| Formula | Symmetry | Case | Method | E_vac − EF [eV] |
|---|---|---|---|---|
| HfZrN2 | P4/mmm | (110) surface, 4.6 Å film | GGA-PBE | 2.83 |
| (001)-oriented CrB-type calcium monosilicide surface | Cmcm, orthorhombic | 3.9 Å thin film | r²SCAN+D3(BJ) | 2.83 |
| Cu2Sb-type MnAlGe | P4/nmm | (100) surface, 3.8 Å film | GGA-PBE | 4.46 |
| (110)-oriented fluorite-type Al2Cu surface | - | 4.0 Å thin film | rev-vdW-DF2 | 4.59 |